{"compound": "hydroxylated monoclinic HfO2(001) surface (7.6 bridging OH/nm²)", "system": "surface Hf atom (bonded to 6 O, and to O of the adsorbate; 1.1 Å below the adsorbate-free surface's top heavy atom) beside the adsorbed product of the step O-H* + MoO2Cl2 → O-MoO2Cl* + HCl, surface coverage 0.95 nm⁻²", "method": "HSE06 ΔSCF on r²SCAN+rVV10 geometries", "remark": "its lab check passed, but had no case like this; the product may have lower forms; less sure for a transition metal in a compound", "core-level Hf 4f7/2 binding-energy shift (relative to the substrate's own line) [eV]": -0.14}
{"compound": "SiO2(101) (α-cristobalite, single SiOH: 4.9 nm⁻²)", "system": "Hf atom (in C10H25HfN2O; bonded to O and 2 N, and to 2 O of the surface) of the adsorbed product of the step O-Hf(NEtMe)3* + tBuOH → O-Hf(NEtMe)2(OtBu)* + HNEtMe (earlier: Hf(NEtMe)4 binds at O-H and loses NEtMe as HNEtMe), surface coverage 0.61 nm⁻²", "method": "r²SCAN ΔSCF on r²SCAN+rVV10 geometries", "remark": "not checked against measurements; the product may have lower forms; less sure for a transition metal in a compound", "core-level Hf 4f7/2 binding-energy shift (relative to Hf bonded to 4 N in gaseous Hf(NEtMe)4) [eV]": 0.97, "initial-state part of the Hf 4f7/2 shift (relative to Hf bonded to 4 N in gaseous Hf(NEtMe)4) [eV]": 1.29, "final-state (screening) part of the Hf 4f7/2 shift (relative to Hf bonded to 4 N in gaseous Hf(NEtMe)4) [eV]": -0.32}
{"compound": "adsorbate-free Ru (0001) facet", "system": "Hf atom (in C11H13Hf; bonded to H and 11 C, and to 2 Ru of the surface) of reacted HfCp2Me2 (split into C11H13Hf (on Ru) and CH3 (on Ru)), surface coverage 0.99 nm⁻²", "method": "r²SCAN ΔSCF on r²SCAN+rVV10 geometries", "remark": "not checked against measurements; other products may be lower; less sure for a transition metal in a compound", "core-level Hf 4f7/2 binding-energy shift (relative to Hf bonded to 12 C in gaseous HfCp2Me2, after adding the adsorbate-free surface's work function) [eV]": -0.33, "initial-state part of the Hf 4f7/2 shift (relative to Hf bonded to 12 C in gaseous HfCp2Me2, after adding the adsorbate-free surface's work function) [eV]": 2.25, "final-state (screening) part of the Hf 4f7/2 shift (relative to Hf bonded to 12 C in gaseous HfCp2Me2, after adding the adsorbate-free surface's work function) [eV]": -2.58}
{"compound": "β-Si3N4(0001) termination carrying 6.0 NH2 + 6.0 NH per nm²", "system": "Hf atom (in Cl2Hf; bonded to 2 Cl, and to 4 N of the surface) of the adsorbed product of the step N-H* + N-HfCl3* → (N)2HfCl2* + HCl (earlier: HfCl4 binds at N-H and loses Cl as HCl), surface coverage 0.67 nm⁻²", "method": "r²SCAN ΔSCF on r²SCAN+rVV10 geometries", "remark": "not checked against measurements; the product may have lower forms; less sure for a transition metal in a compound", "core-level Hf 4f7/2 binding-energy shift (relative to Hf bonded to 4 Cl in gaseous HfCl4) [eV]": -4.17, "initial-state part of the Hf 4f7/2 shift (relative to Hf bonded to 4 Cl in gaseous HfCl4) [eV]": -2.85, "final-state (screening) part of the Hf 4f7/2 shift (relative to Hf bonded to 4 Cl in gaseous HfCl4) [eV]": -1.32}